DFT results

At the r²SCAN level, GaInPtYb (space group Pnma, No. 62) shows a volumetric mass density of 11.31 g/cc, an atomization energy per atom of 4.11 eV/atom and an electronic density of states at the Fermi level N(EF) of 0.83 per eV per atom.

At the r2SCAN+rVV10 level, In4CdP4Se (space group R3m, No. 160) shows a rigidity modulus of 29 GPa and an E of 76 GPa.

At the rev-vdW-DF2 level, GaO (space group Pbca, No. 61) shows a mean atomic volume of 14.7 Å^3/atom.

According to r²SCAN, a neutral Nb vacancy (V(Nb)) in NbMnYCaO6 (space group Pc, No. 7) has a change in total cell magnetization due to one vacancy of 1 Bohr magnetons.

According to BEEF-vdW, on RPBE's structures, the (001) surface plane of Zr12Si8SeS3 (space group P-1, No. 2) (slab: large) has an energy of adsorption Ead of oxygen at the BEEF-vdW level of -0.39 eV.

According to r2SCAN+rVV10, SnZnP2 (space group P-4m2, No. 115) has a formation energy from the elements of -0.26 eV/atom. Measurements on SnZnP2 (I-42d) find a formation enthalpy of -86.6 kJ/mol.

At the r2SCANh level, Ta7V7MoO40Te (space group Cm, No. 8) shows a net magnetization of 0.00 μ_B/atom.

According to r²SCAN, Zr6C3Bi2H4 (space group R-3m) has a mean atomic volume of 14.9 Å^3/atom.

At the r²SCAN level, Sc37Si30S7 (space group Cmmm) shows a net magnetization of 0.00 μ_B/atom.

At the the study of doping limits (r2SCAN, against HSE06's band edges) level, Bi23IrO36 (space group P1) shows a p-type Fermi level limit above Ev of 0.56 eV.

At the r2SCAN+rVV10 level, AlSr3LiAs2Se2 (space group P2/m, No. 10) shows a rigidity modulus of 35 GPa and an E of 86 GPa.

According to r²SCAN, the (110) surface plane of Ga3InZn10O16 (space group P2/m, No. 10) has an IP of 5.84 eV.

At the r²SCAN level, SrPtZn (space group Pnma) shows a net magnetization of 0.00 μ_B/atom.

At the r²SCAN level, a neutral Ga vacancy (V(Ga)) in Ga2RhHf6 (space group P-62m, No. 189) shows a change in total cell magnetization due to one vacancy of 0.00 Bohr magnetons.

At the r2SCAN+rVV10 level, the (11-22) surface plane of Al2Mg2Si6C7O3 (space group P-3m1, No. 164) shows a surface energy γ of 2.90 J/m^2.